Calculated properties

Q: What does r²SCAN give for hexagonal Mg2Ir12Si7 in P-6?
A: The mean Bader basin volume (Mg) is 6.0 Å³, the mean Bader basin volume (Ir) is 19.7 Å³ and the mean Bader basin volume (Si) is 8.3 Å³.

Q: What does r²SCAN give for SrLa2O4 in Fd-3m?
A: The mean Bader basin volume (Sr) is 21.7 Å³, the mean Bader basin volume (La) is 19.2 Å³ and the mean Bader basin volume (O) is 19.3 Å³.

Task: estimate the r2SCAN+U result for monoclinic ZnNiGe2O6 in P2_1/c.
Answer: mean Bader basin volume (Zn) 9.4 Å³, mean Bader basin volume (Ni) 8.9 Å³, mean Bader basin volume (Ge) 7.8 Å³ and mean Bader basin volume (O) 13.3 Å³

Q: What does r²SCAN give for orthorhombic La3Mg2In3 in Immm?
A: The mean Bader basin volume (La) is 27.1 Å³, the mean Bader basin volume (Mg) is 11.7 Å³ and the mean Bader basin volume (In) is 40.1 Å³.

Q: What does r²SCAN give for orthorhombic CoRuIr in Cmcm?
A: The mean Bader basin volume (Co) is 10.4 Å³, the mean Bader basin volume (Ru) is 13.0 Å³ and the mean Bader basin volume (Ir) is 15.6 Å³.

Q: What does r²SCAN give for rhombohedral Ag6PdF12 in R-3?
A: The mean Bader basin volume (Ag) is 17.8 Å³, the mean Bader basin volume (Pd) is 11.1 Å³ and the mean Bader basin volume (F) is 13.4 Å³.

Q: What does r²SCAN give for hexagonal YAu5 in P-62m?
A: The mean Bader basin volume (Y) is 13.5 Å³ and the mean Bader basin volume (Au) is 20.2 Å³.

Q: What does r²SCAN give for Ag2Zn2Ga5 in P-1?
A: The mean Bader basin volume (Ag) is 19.1 Å³, the mean Bader basin volume (Zn) is 15.5 Å³ and the mean Bader basin volume (Ga) is 17.3 Å³.

Task: estimate the r²SCAN result for trigonal LaMgZn2Si2 in P-3m1.
Answer: mean Bader basin volume (La) 23.0 Å³, mean Bader basin volume (Mg) 6.0 Å³, mean Bader basin volume (Zn) 17.5 Å³ and mean Bader basin volume (Si) 25.3 Å³

Task: estimate the r²SCAN result for Sr2Au3ZnIn4 in P-4m2.
Answer: mean Bader basin volume (Sr) 20.5 Å³, mean Bader basin volume (Au) 30.2 Å³, mean Bader basin volume (Zn) 20.4 Å³ and mean Bader basin volume (In) 23.7 Å³

Q: What does r²SCAN give for Zr2CuGa3 in Fmmm?
A: The mean Bader basin volume (Zr) is 15.3 Å³, the mean Bader basin volume (Cu) is 15.8 Å³ and the mean Bader basin volume (Ga) is 18.3 Å³.

Q: What does r²SCAN give for hexagonal MnAl5 in P6_322?
A: The mean Bader basin volume (Mn) is 16.4 Å³ and the mean Bader basin volume (Al) is 14.6 Å³.

Q: What does r²SCAN give for tetragonal RhZn3 in I4/mmm?
A: The mean Bader basin volume (Rh) is 17.4 Å³ and the mean Bader basin volume (Zn) is 12.1 Å³.

Task: estimate the r²SCAN result for tetragonal Sr2Ag7In in P-4m2.
Answer: mean Bader basin volume (Sr) 20.5 Å³, mean Bader basin volume (Ag) 24.5 Å³ and mean Bader basin volume (In) 24.4 Å³

Task: estimate the r²SCAN result for orthorhombic Gd3TaO7 in Pnma.
Answer: mean Bader basin volume (Gd) 14.7 Å³, mean Bader basin volume (Ta) 8.9 Å³ and mean Bader basin volume (O) 14.0 Å³

Q: What does r²SCAN give for tetragonal Y2Ir3ZnGe4 in P-4m2?
A: The mean Bader basin volume (Y) is 15.4 Å³, the mean Bader basin volume (Ir) is 23.6 Å³, the mean Bader basin volume (Zn) is 13.9 Å³ and the mean Bader basin volume (Ge) is 16.0 Å³.

Task: estimate the r²SCAN result for orthorhombic FePd2Se2 in Ibam.
Answer: mean Bader basin volume (Fe) 10.6 Å³, mean Bader basin volume (Pd) 16.7 Å³ and mean Bader basin volume (Se) 19.8 Å³

Task: estimate the r2SCAN+rVV10 result for rhombohedral MnCr4Te8 in R-3m.
Answer: mean Bader basin volume (Mn) 13.1 Å³, mean Bader basin volume (Cr) 12.2 Å³ and mean Bader basin volume (Te) 34.8 Å³

Q: What does r²SCAN give for Pt7Ge in Fm-3m?
A: The mean Bader basin volume (Pt) is 15.7 Å³ and the mean Bader basin volume (Ge) is 12.0 Å³.

Q: What does r²SCAN give for tetragonal Ca2ScRh5Ge2 in P4/mbm?
A: The mean Bader basin volume (Ca) is 12.4 Å³, the mean Bader basin volume (Sc) is 10.8 Å³, the mean Bader basin volume (Rh) is 21.8 Å³ and the mean Bader basin volume (Ge) is 13.6 Å³.

Q: What does r²SCAN give for orthorhombic Gd3GaO6 in Cmc2_1?
A: The mean Bader basin volume (Gd) is 14.5 Å³, the mean Bader basin volume (Ga) is 9.4 Å³ and the mean Bader basin volume (O) is 14.3 Å³.

Q: What does r2SCAN+rVV10 give for C8H2Cl2O4Zn in P21/c?
A: The mean Bader basin volume (Zn) is 10.2 Å³, the mean Bader basin volume (H) is 6.4 Å³, the mean Bader basin volume (C) is 8.5 Å³, the mean Bader basin volume (O) is 14.7 Å³ and the mean Bader basin volume (Cl) is 31.9 Å³.

Task: estimate the r2SCAN+rVV10 result for orthorhombic La4InBiO in Cmcm.
Answer: mean Bader basin volume (La) 26.5 Å³, mean Bader basin volume (In) 43.7 Å³, mean Bader basin volume (Bi) 46.0 Å³ and mean Bader basin volume (O) 13.2 Å³

Q: What does r²SCAN give for orthorhombic Pd2PtCu in Cmmm?
A: The mean Bader basin volume (Pd) is 14.7 Å³, the mean Bader basin volume (Pt) is 16.4 Å³ and the mean Bader basin volume (Cu) is 11.2 Å³.